{"compound": "orthorhombic EuBi3O4Cl4", "space_group": "Pmm2", "method": "r2SCAN+rVV10", "electron effective mass [m_e]": 10.00}
{"compound": "tetragonal DyErO2Br2", "space_group": "P4mm", "method": "r2SCAN+rVV10", "electron effective mass [m_e]": 0.56}
{"compound": "orthorhombic gadolinium sesquitelluride", "space_group": "Pnma", "method": "r2SCAN+rVV10", "electron effective mass [m_e]": 0.44}
{"compound": "monoclinic GeOSe", "space_group": "P21/c", "method": "r2SCAN+rVV10", "electron effective mass [m_e]": 0.34}
{"compound": "monoclinic TlUTe2Br", "space_group": "P21/m", "method": "r2SCAN+rVV10", "electron effective mass [m_e]": 8.80}
{"compound": "rhombohedral YInGa2Cl6", "space_group": "R3", "method": "r2SCAN+rVV10", "electron effective mass [m_e]": 1.90}
{"compound": "monoclinic Fr3GaO3", "space_group": "C2/m", "method": "r2SCAN+rVV10", "electron effective mass [m_e]": 0.26}
{"compound": "orthorhombic Rb3TaTe2Se2", "space_group": "Fmm2", "method": "r2SCAN+rVV10", "electron effective mass [m_e]": 1.00}
{"compound": "rhombohedral Na2RuTeO6", "space_group": "R3", "method": "DFT-r2SCAN", "electron effective mass [m_e]": 11.00}
{"compound": "Cs8Ta6O19", "space_group": "I4/m", "method": "DFT-r2SCAN", "electron effective mass [m_e]": 0.78}
{"compound": "monoclinic Sr2Zn3(PO4)2(TeO3)2", "space_group": "P21/c", "method": "DFT-r2SCAN", "electron effective mass [m_e]": 1.50}
{"compound": "monoclinic SrSi(PO4)2", "space_group": "C2/m", "method": "DFT-r2SCAN", "electron effective mass [m_e]": 0.52}
{"compound": "triclinic C10H9NO2Se", "space_group": "P-1", "method": "r2SCAN+rVV10", "electron effective mass [m_e]": 10.00}
{"compound": "orthorhombic AcTeCl", "space_group": "Pnma", "method": "r2SCAN+rVV10", "electron effective mass [m_e]": 0.44}
{"compound": "NdYNBr3", "space_group": "C2/m", "method": "r2SCAN+rVV10", "electron effective mass [m_e]": 1.50}
{"compound": "trigonal Ba2CaBi2", "space_group": "P-3m1", "method": "r2SCAN+rVV10", "electron effective mass [m_e]": 0.19}